Simulation summary

MnCuAg₂O₄ in No. 10 (at 600 K) was studied in r2SCAN+U, where its κ_L equals 5.7 W/(m·K), its monoisotopic lattice thermal conductivity equals 5.8 W/(m·K), its lattice thermal conductivity of a polycrystal with 100 nm grains equals 4.8 W/(m·K), its lattice thermal diffusivity equals 1.8 mm²/s, its C_V/V equals 3.24 MJ/(m³ K) and its heat-capacity-weighted anharmonic phonon linewidth as a percentage of frequency equals 3.6.

Ga₃AsSe₃ in No. 8 was studied in r2SCAN+SOC (remark: The undoped crystal's own electrons and holes change the coefficient by 10 μV/K or more up to 10¹⁸ per cm³ at 900 K, and the second set's often at heavier doping and lower temperature too. Those values hang on the gap, and on giving electrons and holes the same relaxation time. r2SCAN usually makes a gap too narrow. HSE06 gives these bands a gap of 1.31 eV), where its thermopower of the undoped material at 600 K assuming DOS-proportional scattering equals -646 μV/K and its thermopower of the undoped material at 900 K assuming DOS-proportional scattering equals -421 μV/K.

Within DFT-r2SCAN, Ge in P43212 is found to have an electron polaron coupling constant α of 0.007, an electron polaron stabilization energy of 0.12 meV, an electron-polaron mass m_pol of 0.10 m₀, a Frohlich coupling strength for holes of 0.012, a binding energy of the hole polaron of 0.22 meV and a polaron-renormalized hole effective mass of 0.22 m₀.

MnTlCl₃ in No. 62 was studied in r2SCAN+U and HSE06, where its highest longitudinal-optic (LO) polar mode frequency equals 278 cm⁻¹.

ScBi₂YO₆ in No. 146 was studied in DFT-r2SCAN, where its largest squared electromechanical coupling factor for thickness-shear vibration equals 54.5 %, its max. e31,f (clamped film) equals 5.29 C/m2 and its maximum harvesting FOM (e_31,f)²/(ε_0ε_r) equals 51.5 GPa.

Within r2SCAN+U, MnNiY₂O₆ in No. 14 is found to have a vib. free energy (50 K) of 66 meV/atom, a vib. free energy (100 K) of 65 meV/atom, a vib. free energy (200 K) of 58 meV/atom, a vib. free energy (298 K) of 43 meV/atom, a vib. free energy (600 K) of -39 meV/atom and a vib. free energy (1000 K) of -202 meV/atom.

Within DFT-r2SCAN, ZnInON in Pca21 (at 600 K) is found to have an a-axis phonon thermal conductivity κ_ph of 11 W/(m·K), a lattice thermal conductivity along the b axis of 9.8 W/(m·K) and a κ_L,c of 12 W/(m·K).

GeSi3O8 in P3221 was studied in DFT-r2SCAN (remark: signs depend on the cell's orientation), where its second harmonic generation (SHG) coefficient d11 equals 0.60 pm/V.

Within DFT-r2SCAN, double perovskite IrLaBa₂O₆ in No. 148 is found to have a nearest-neighbour bond length d(Ir–O) of 1.97 Å, a nearest-neighbour bond length d(La–O) of 2.35 Å and a nearest-neighbour bond length d(Ba–O) of 2.81 Å.

Within DFT-r2SCAN, BiLaO₃ in No. 62 (at 600 K) is found to have a cubic-to-harmonic force ratio in percent at classical thermal displacements of 26, a percentage contribution of four-phonon processes to the scattering of heat-carrying phonons of 14 and a percent of lattice heat conduction due to interband phonon tunneling of 28.

Rh₂CaB₂ in No. 70 (at 600 K) was studied in DFT-r2SCAN (remark: metallic, and in good metals electrons carry most of the heat; by r2SCAN, their part is 19 W/(m K) at 300 K; the lattice part leaves out scattering by electrons, so may be too high), where its a-axis phonon thermal conductivity κ_ph equals 6.3 W/(m·K), its lattice thermal conductivity along the b axis equals 7.0 W/(m·K) and its κ_L,c equals 6.4 W/(m·K).

Within r2SCAN+rVV10, ordered Ba₀.₅Sr₀.₅Te in No. 123 is found to have a phonon cutoff frequency of 154 cm⁻¹, a highest longitudinal-optic mode frequency at the Brillouin zone centre of 154 cm⁻¹, an average phonon frequency of 88 cm⁻¹, a Θ_D from the first moment of the phonon DOS of 169 K, a widest phononic band gap of 0 cm⁻¹ and a zero-point energy (ZPE) of 16.4 meV/atom.

ZnBaOS in No. 63 was studied in DFT-r2SCAN, where its √⟨u²⟩ per Cartesian component for Ba at 298 K equals 0.092 Å, its √⟨u²⟩ per Cartesian component for Zn at 298 K equals 0.086 Å, its √⟨u²⟩ per Cartesian component for O at 298 K equals 0.110 Å and its √⟨u²⟩ per Cartesian component for S at 298 K equals 0.092 Å.

Within DFT-r2SCAN, Ag₃AsS₄ in No. 218 (remark: has imaginary modes; without LO-TO splitting) is found to have a highest Γ-point phonon frequency of 398 cm⁻¹.

Within r2SCAN and HSE06, Y2BiIrO8 in Cmmm is found to have a strongest infrared line wavenumber of 511 cm⁻¹, an integrated intensity of the strongest infrared absorption band of 3854 km/mol, a total infrared absorption intensity of 12261 km/mol and a highest longitudinal-optic (LO) polar mode frequency of 770 cm⁻¹.

Within DFT-r2SCAN, LaAsS₃ in No. 33 (remark: without LO-TO splitting) is found to have a highest Γ-point phonon frequency of 363 cm⁻¹.